When the 180° domain wall on (010) in polar orthorhombic (Pca21) HfO2 (with the tetragonal pattern reversed and the polar layers in register, which is locally Pbca) is calculated with PBEsol (remark: not checked against measurements; a lower form on the path isn't counted), the domain wall energy per unit area is -31.4 mJ/m² and the DW motion barrier for a uniform one-step displacement of the whole wall, O confined to its cation tetrahedron is 571.3 mJ/m².
We ran HSE06 on r2SCAN+rVV10 geometries on the 180° domain wall on (100) in polar orthorhombic (Pca21) ZrO2 (tetragonal motif and polar-layer registry both preserved, strains ε_aa = 0% and ε_bb = -3% transverse to the polarization) (remark: not checked against measurements) and found that its domain wall energy per unit area is 250.1 mJ/m² and its DW motion barrier for a uniform one-step displacement of the whole wall, O confined to its cation tetrahedron is 74.1 mJ/m².
When the 180° domain wall on (110) in polar orthorhombic (Pca21) Hf0.5Zr0.5O2 (a twin that exchanges a and b, by the operation (b,-a,-c), cations ordered in planes that alternate along c) is calculated with r2SCAN (remark: not checked against measurements; the cell's two walls differ), the domain wall energy per unit area is 509.1 mJ/m² and the DW motion barrier for a uniform one-step displacement of the whole wall, O confined to its cation tetrahedron is 96.7 mJ/m².